Calculated properties

Lu3Ir4Ge4 in Immm was studied in DFT (r2SCAN), where its density equals 13.77 g/cm³, its energy above competing phases equals 113 meV/atom, its cohesive energy equals 6.02 eV/atom and its states at Fermi level equals 0.42 per eV per atom.
tetragonal NbFeCsO4 in I-4, No. 82 was studied in DFT-PBE, where its density equals 3.59 g/cm³, its energy above competing phases equals 73 meV/atom, its cohesive energy equals 5.62 eV/atom and its states at Fermi level equals 0.71 per eV per atom.
Within r2SCAN+rVV10, hexagonal Hg2O in P6_122, No. 178 is found to have a density of 12.20 g/cm³, an energy above competing phases of 17 meV/atom and a cohesive energy of 1.73 eV/atom.
monoclinic WHg2O4 in Pc, No. 7 was studied in r2SCAN+U, where its density equals 9.71 g/cm³ and its energy above competing phases equals 23 meV/atom.
Within DFT (r2SCAN), rhombohedral HfPdF6 in R-3, No. 148 is found to have a density of 5.44 g/cm³, an energy above competing phases of 35 meV/atom and a cohesive energy of 5.01 eV/atom.
TiGeO3 in R-3 was studied in r2SCAN+rVV10, where its density equals 4.06 g/cm³, its energy above competing phases equals 114 meV/atom and its cohesive energy equals 5.99 eV/atom.
RbPdF6 in R-3 was studied in DFT (r2SCAN), where its density equals 4.18 g/cm³, its energy above competing phases equals -16 meV/atom, its cohesive energy equals 3.06 eV/atom and its states at Fermi level equals 0.64 per eV per atom.
Within r2SCAN+rVV10, rhombohedral K2MgC2O6 in R-3m, No. 166 is found to have a density of 2.86 g/cm³, an energy above competing phases of -16 meV/atom and a cohesive energy of 5.40 eV/atom. As measured, it has a density of 2.671 g/cm³ (single crystal).
Within r2SCAN+D4, triclinic P4N2H6S4 in P1, No. 1 is found to have a density of 1.78 g/cm³.
hexagonal BiF3 in P6_3/mmc, No. 194 was studied in DFT (r2SCAN), where its density equals 8.57 g/cm³, its energy above competing phases equals 40 meV/atom and its cohesive energy equals 3.80 eV/atom. As measured, BiF3 (phase not stated) has a density of 8.25 g/cm³ (293 K) and a cohesive energy of 3.47 eV per atom (heats of formation).
Within DFT-PBE, MgNi7H4 in I4/mmm is found to have a density of 7.28 g/cm³, an energy above competing phases of 26 meV/atom, a cohesive energy of 3.71 eV/atom and a states at Fermi level of 0.75 per eV per atom.
cubic Ir2ZnTe4 in Fd-3m, No. 227 was studied in DFT (r2SCAN), where its density equals 8.96 g/cm³, its energy above competing phases equals 33 meV/atom and its cohesive energy equals 3.89 eV/atom.
monoclinic P2O2F4 in Cm, No. 8 was studied in r2SCAN+D4, where its density equals 2.32 g/cm³ and its energy above competing phases equals 49 meV/atom.
EuCu2 in Imma was studied in DFT (r2SCAN), where its density equals 8.10 g/cm³, its energy above competing phases equals 2 meV/atom, its cohesive energy equals 3.43 eV/atom and its states at Fermi level equals 0.52 per eV per atom.
Within r2SCAN+rVV10, monoclinic CoVO5P in C2/c, No. 15 is found to have a density of 4.22 g/cm³, an energy above competing phases of -5 meV/atom and a cohesive energy of 5.72 eV/atom.
tetragonal SiCCl2F6 in P-42m, No. 111 was studied in r2SCAN+rVV10, where its density equals 2.11 g/cm³, its energy above competing phases equals 25 meV/atom and its cohesive energy equals 4.31 eV/atom.
Within DFT (r2SCAN), orthorhombic ReVB in Ima2, No. 46 is found to have a density of 12.57 g/cm³, an energy above competing phases of 33 meV/atom, a cohesive energy of 6.71 eV/atom and a states at Fermi level of 0.62 per eV per atom.
Within DFT (r2SCAN), monoclinic In3Hg5Ba4 in Pm, No. 6 is found to have a density of 8.21 g/cm³, an energy above competing phases of 15 meV/atom, a cohesive energy of 2.07 eV/atom and a states at Fermi level of 0.63 per eV per atom.
Within DFT (r2SCAN), TlInBr2 in Amm2 is found to have a density of 5.93 g/cm³ and a cohesive energy of 2.66 eV/atom.
Within DFT (r2SCAN), tetragonal AuPd2BaSb in P4/nmm, No. 129 is found to have a density of 9.25 g/cm³, a cohesive energy of 3.93 eV/atom and a states at Fermi level of 0.643 per eV per atom.
tetragonal Ni2EuAs2 in I4/mmm, No. 139 was studied in DFT (r2SCAN), where its density equals 8.26 g/cm³, its energy above competing phases equals -24 meV/atom, its cohesive energy equals 4.24 eV/atom and its states at Fermi level equals 0.58 per eV per atom.
Within r2SCAN+U, orthorhombic Fe3O4 in Imma, No. 74 is found to have a density of 5.05 g/cm³ and an energy above competing phases of 18 meV/atom. Experimentally, Fe3O4 (cubic, Fd-3m) has a density of 5180 kg/m³ (293 K).
cubic InCo3C in Pm-3m, No. 221 was studied in DFT-PBE, where its density equals 8.96 g/cm³, its energy above competing phases equals 19 meV/atom, its cohesive energy equals 5.03 eV/atom and its states at Fermi level equals 0.41 per eV per atom.
orthorhombic BeCN2 in Pmc2_1, No. 26 was studied in DFT (r2SCAN), where its density equals 3.32 g/cm³, its energy above competing phases equals 191 meV/atom and its cohesive energy equals 5.65 eV/atom.